DFT results

* monoclinic HfO$_2$ in P2$_1$/c, hydrogen–sulfur complex ($\mathrm{H_{i}}$–$\mathrm{S_{O}}$), 3-coordinate O site, mean O–Hf bond length 2.08 Å, spin-only moments 1 μB (charge 0) and 0 μB (charge -1): HISS (remark: one charge is never the lowest (negative U); such values missed their lab check) E(q = 0, R$_{eq}$ of q = -1) − E(q = 0, R$_{eq}$ of q = 0) 1.67 eV, dimensionless Huang–Rhys coupling constant S for the defect relaxing in charge state 0 from its charge -1 geometry 56, energy of the effective phonon mode at charge 0, 1D configuration coordinate for the 0/-1 transition 26 meV, E(q = -1, R$_{eq}$ of q = 0) − E(q = -1, R$_{eq}$ of q = -1) 2.10 eV, dimensionless Huang–Rhys coupling constant S for the defect relaxing in charge state -1 from its charge 0 geometry 65, energy of the effective phonon mode at charge -1, 1D configuration coordinate for the 0/-1 transition 29 meV